With BEEF-vdW, we obtain for SeAsPO6F2 in P3, No. 143 an electron effective mass of 1.52 mₑ.